Calculated properties

orthorhombic Y2WO6 (Ccce) | r²SCAN | net magnetic moment 0.00 μB/atom
Br/Ge2Si3/H with an electron concentration of 1.2×10¹³ cm⁻² | LDA (charged gate) | Stark shift of the gap 161 meV | capacitance-equivalent thickness 1.57 nm
tetragonal ZnS2O6F2 (I-4) | r²SCAN | formation energy -1.59 eV/atom
Y8Sb7 (Fm-3m) | r²SCAN | volume 31.2 Å³/atom